First-principles data

Crystal & Symmetry & Method & Result \\
\hline
rhombohedral intermetallic Ta$_4$W$_3$ & R-3m & r2SCAN & ε″ (interband, 3 eV) 18; ε″ (interband, 5 eV) 15 \\
tetragonal uranium cobalt boride (UCo$_4$B$_4$) & P4$_2$/nmc & r2SCAN & ε″ (interband, 3 eV) 16; ε″ (interband, 5 eV) 8.9 \\
tetragonal intermetallic BaMgAl$_3$ & I-4m2 & r2SCAN & ε″ (interband, 3 eV) 18; ε″ (interband, 5 eV) 3.6 \\
orthorhombic chromium boride (Cr$_2$B$_3$) & Cmcm & r2SCAN & ε″ (interband, 0.5 eV) 90; ε″ (interband, 0.75 eV) 63; ε″ (interband, 1 eV) 46; ε″ (interband, 1.25 eV) 35; ε″ (interband, 1.5 eV) 26; ε″ (interband, 2 eV) 22 \\
orthorhombic intermetallic Mg$_5$TiZn$_6$ & Cmmm & r2SCAN & ε″ (interband, 3 eV) 17; ε″ (interband, 5 eV) 3.0 \\
hexagonal strontium iron germanide (SrFe$_3$Ge$_2$) & P6$_3$/mmc & r2SCAN & ε″ (interband, 3 eV) 8.5; ε″ (interband, 5 eV) 6.2 \\
tetragonal ordered Hf$_{2.5}$Ti$_{0.5}$In & I4/mmm & r2SCAN & ε″ (interband, 0.5 eV) 45; ε″ (interband, 0.75 eV) 26; ε″ (interband, 1 eV) 25; ε″ (interband, 1.25 eV) 27; ε″ (interband, 1.5 eV) 30; ε″ (interband, 2 eV) 23 \\
CaYGa2 & P4/mmm & r2SCAN & ε″ (interband, 0.5 eV) 16; ε″ (interband, 0.75 eV) 23; ε″ (interband, 1 eV) 20; ε″ (interband, 1.25 eV) 20; ε″ (interband, 1.5 eV) 19; ε″ (interband, 2 eV) 29 \\